Calculated properties

formula & space group & theory & transverse speed of sound in a polycrystal [km/s] & elastic Debye temperature [K] \\
\hline
BaSr$_{2}$Lu$_{4}$O$_{9}$ & No. 146 & GGA-PBEsol & 2.703 & 362.1 \\
Al$_{2}$Te$_{2}$S & No. 1 & GGA-PBEsol & 2.125 & 232.8 \\
Ni6AgSb & P-6m2 & GGA-PBEsol & 2.489 & 362.5 \\
ordered Ba$_{0.5}$Sr$_{0.5}$WO$_{4}$ & No. 82 & CHGNet 0.3.0 (machine-learned potential) & 1.674 & 220.7 \\